Calculated properties

With r2SCAN, we obtain for B₄SbAsP₂ [#6] ((2,2) superlattice) an average electron effective mass of 0.31 mₑ.
With HISS, we obtain for the Y-Al-Ga-Sn compound Y₄AlGaSn₄ [#59] ((2,2) superlattice) a calculated energy band gap of 0.00 eV.
With HSEsol, we obtain for a sheet of TaSe2 (two layers, parallel, Se over Se) a work function of 4.82 eV.
With PBEsol, we obtain for BaSr₂TeSeS [#1] ((2,2) superlattice) a mh* (harmonic average over directions) of 0.466 mₑ.
Calculations on MoPt2-type VPt₂ with PBEsol yield a bulk modulus B0 of 279 GPa.
Calculations on K₂AlRhSeS₃ [#8] ((1,1) superlattice) with PET-OMAD-S+D3(BJ) (machine-learned potential) yield a Debye temperature from elastic constants of 378.6 K.
With SevenNet-l3i5 (machine-learned potential), we obtain for the sodium lithium titanium sulfide NaLiTi₂S₄ [#10] ((1,1) superlattice) a bulk modulus B0 of 61 GPa.
With Stillinger-Weber (force field), we obtain for Hg₃ZnSe₂Te₂ [#156] a cell volume per atom of 29.5 A^3/atom.
Calculations on the Ti-Ta-Re-Mo compound TiTaRe₂Mo₂ [#6] ((2,2) superlattice) with r2SCAN yield an average DOS within approximately ±0.4 eV of the Fermi level of 1.001 states/eV per atom.